## Cu1 Ni3 O1 in Pm-3m
DFT-r2SCAN results
maximum local moment m_max: 0.36 Bohr magnetons
net magnetization: 0.00 T
absolute value of the spin polarization at EF: 0.00 %
E(lowest non-FM order) − E(FM): -6 meV per magnetic atom

## Mn5 Sn3 in P63/mcm
DFT-r2SCAN results
remark: the magnetic order is undecided
maximum local moment m_max: 3.93 Bohr magnetons
net magnetization: 0.92 T
absolute value of the spin polarization at EF: 12 %
E(lowest non-FM order) − E(FM): -16 meV per magnetic atom
experimental value: Mn5 Sn3 (hexagonal NiIn type, P63/mmc): saturation moment per atom = 0.769 μB